Computed values

| Crystal | Space group | System | Functional | Remark | Result |
|---|---|---|---|---|---|
| monoclinic HfO2 | P21/c | Na on Hf's site, net spin 1 μB at charge 0 and 0 μB at charge -1, in a metastable form at charge 0 | DD-r2SCAN | from an extrapolated curve; such barriers missed their lab check, and real ones can be far lower | Eb (Marcus), electron capture, q = 0 2.14 eV |
| elemental silicon | - | (Au_Si–Hᵢ) defect complex, spin state with total moment 1 μB for defect charge +1 and 2 μB for defect charge 0 | DD-r2SCAN | the spin is unsure; such barriers missed their lab check, and real ones can be far lower | Eb (Marcus), electron capture, q = +1 2.37 eV; Marcus barrier for hole capture in charge state 0 0.04 eV |
| beta-gallium sesquioxide | C2/m, monoclinic | N_O center, 4-fold Ga-coordinated O site, mean distance 2.01 Å, total magnetic moment 1 μB for q = 0 and 0 μB for q = -1, metastable configuration for q = 0 | HISS | the host also self-traps holes; such barriers missed their lab check, and real ones can be far lower | Marcus barrier for hole capture in charge state -1 0.10 eV |